{"formula": "amorphous SiO2 with 4.1 Si-CH3 per nm²", "case": "surface C atom (bonded to 3 H, and to C of the adsorbate; 0.1 Å above the adsorbate-free surface's top heavy atom) beside reacted hexafluoroacetylacetone (enol) (turned into C6H5F6O2 (with CH3 from the slab, on Si)), coverage 0.69 per nm²", "xc": "r2SCAN ΔSCF on r2SCAN+rVV10 geometries", "remark": "its lab check passed, but had no case like this; one small patch, and a learned potential made the glass; other products may be lower", "C 1s core-level binding energy (CLBE, from the surface's pre-adsorption vacuum level, aligned to one measured peak) [eV]": 290.09}
{"formula": "Ru(0001), with a quarter layer of O in hcp hollows (2×2)", "case": "C atom (bonded to 3 H and N; 1.5 Å above the adsorbate-free surface's top heavy atom) of intact adsorbed Sn(NMe2)4, coverage 0.99 per nm²", "xc": "PBEsol ΔSCF on r2SCAN+rVV10 geometries", "remark": "its lab check passed, but had no case like this; at best metastable, as a reacted form is lower; a bond of the surface opens", "C 1s BE (vs. E_F, one-point calibration to experiment) [eV]": 284.64}
{"formula": "pristine molybdenum (110) substrate", "case": "C atom (bonded to H and 2 C, and to 3 Mo of the surface) of intact adsorbed Pt(MeCp)Me3, adsorbed at an areal density of 0.89/nm²", "xc": "r2SCAN ΔSCF on r2SCAN+rVV10 geometries", "remark": "its lab check passed, but had no case like this; partly dissociated, with a bond stretched by over 18%", "C 1s BE (vs. E_F, one-point calibration to experiment) [eV]": 284.38}
{"formula": "Cl-terminated Si(100)-(2×1) (one Cl per dimer atom)", "case": "C atom (in C4H10Ga; bonded to 2 H, C and Ga; one of 2 alike) of reacted GaEt3 (split into C4H10ClGa (with Cl from the slab, with no bond to the surface) and C2H5 (on Si)), adsorbed at an areal density of 0.85/nm²", "xc": "HSE06 ΔSCF on r2SCAN+rVV10 geometries", "remark": "its lab check passed, but had no case like this; other products may be lower", "C 1s core-level binding energy (CLBE, from the surface's pre-adsorption vacuum level, aligned to one measured peak) [eV]": 288.88}
{"formula": "OH-terminated amorphous HfO2 (6.7 OH nm⁻²)", "case": "C atom (bonded to H and 2 C; one of 4 alike) of intact adsorbed benzotriazole, adsorbed at an areal density of 0.84/nm²", "xc": "r2SCAN ΔSCF on r2SCAN+rVV10 geometries", "remark": "its lab check passed, but had no case like this; one small patch, and a learned potential made the glass", "C 1s core-level binding energy (CLBE, from the surface's pre-adsorption vacuum level, aligned to one measured peak) [eV]": 289.84}